First-principles data

When Bi substituting for Ge in Sc3GeS2 in P-3m1 (1 in 4) is calculated with SOGGA, the electronic density of states near the Fermi level (within about 0.4 eV) is 0.448 states/eV per atom.
When Co9ThSi2 in I41/amd is calculated with PBEsol, the electronic density of states near the Fermi level (within about 0.4 eV) is 1.246 states/eV per atom, the spin polarization P close to the Fermi level is -36.20 % and the largest local spin magnetic moment μ_spin is 0.977 μB.
When Co substituting for Ir (site 1 of 2) in CrRuIr6 in P4/mmm (1 in 24) is calculated with r2SCAN, the electronic density of states near the Fermi level (within about 0.4 eV) is 0.875 states/eV per atom, the spin polarization P close to the Fermi level is 9.05 %, the total spin magnetic moment of the cell is 11.02 μB and the largest local spin magnetic moment μ_spin is 2.558 μB.
When neutral interstitial C in V3P in I-4 (32-atom cell) is calculated with vdW-DF2, the electronic density of states near the Fermi level (within about 0.4 eV) is 0.860 states/eV per atom.
We ran PBEsol on Al2Mo3NiB4 in Cm and found that its electronic density of states near the Fermi level (within about 0.4 eV) is 0.514 states/eV per atom and its energy relative to the composition-weighted average of Ni2AlB2 and Mo2AlB2 in their Cmmm forms is 72.36 meV per atom.
We ran WC on Ca2AlF8 in C2/m and found that its electronic density of states near the Fermi level (within about 0.4 eV) is 1.059 states/eV per atom.
We ran r²SCAN+D3(BJ)+SOC on YSnSe2O in P4/nmm and found that its electronic density of states near the Fermi level (within about 0.4 eV) is 0.149 states/eV per atom.
We ran HSE06 on B at the C position (site 2 of 2) in MoTiC in R3m (1 in 8) and found that its electronic density of states near the Fermi level (within about 0.4 eV) is 0.516 states/eV per atom.
We ran PBEsol on a neutral Pd vacancy (site 2 of 4) in Pd9Cu2Bi in P4/mmm (24-atom cell) and found that its electronic density of states near the Fermi level (within about 0.4 eV) is 0.822 states/eV per atom.
When ordered Ba0.8Sr0.2Au in P4/mmm is calculated with rev-vdW-DF2, the electronic density of states near the Fermi level (within about 0.4 eV) is 0.696 states/eV per atom.
When CuPt6W in P4/mmm is calculated with r²SCAN+rVV10, the electronic density of states near the Fermi level (within about 0.4 eV) is 0.656 states/eV per atom.
We ran r2SCAN on AlNiCoZrLu in Pmm2 and found that its electronic density of states near the Fermi level (within about 0.4 eV) is 0.821 states/eV per atom.